Experiment gives CaSO4 (P6422) a formation enthalpy of -340.4 kcal/mol (α, soluble). When CaSO4 [P6422] is calculated with PBE, the formation enthalpy is -2.18 eV/atom.

When La5Re2O12 [#65] is calculated with r2SCAN, the formation enthalpy is -3.06 eV/atom.

When Pd2VGa [I4/mmm] is calculated with r2SCAN, the formation enthalpy is -0.47 eV/atom.

We ran r2SCAN+rVV10 on Cs4TlSbCl12 [#123] and found that its formation enthalpy is -1.68 eV/atom.

We ran HSE06 on Ca(BF4)F [#119] and found that its formation enthalpy is -3.49 eV/atom.

We ran PBE on PbF3 [#148] and found that its formation enthalpy is -2.11 eV/atom.

We ran r2SCAN+U on NaFe2O3 [P2] and found that its formation enthalpy is -1.65 eV/atom.

We ran r2SCAN on MnThN3 [#221] and found that its formation enthalpy is -0.92 eV/atom.

When PdPtCuZn [#139] is calculated with r2SCAN+rVV10, the formation enthalpy is -0.42 eV/atom.

When Zr4SnB2Te [#187] is calculated with r2SCAN, the formation enthalpy is -0.79 eV/atom.

When ReCoAl2 [Fm-3m] is calculated with r2SCAN, the formation enthalpy is -0.18 eV/atom.

When Y2H3 [F-43m] is calculated with r2SCAN, the formation enthalpy is -0.67 eV/atom.

We ran r2SCAN+U on RbFeOF2 [Cm] and found that its formation enthalpy is -2.43 eV/atom.

We ran r2SCAN+rVV10 on KNbV2O8 [#164] and found that its formation enthalpy is -2.67 eV/atom.

When Li5Be2Cd3P5 [C2] is calculated with r2SCAN, the formation enthalpy is -0.55 eV/atom.

We ran r2SCAN0 on LiAsF6 [R-3] and found that its formation enthalpy is -2.67 eV/atom.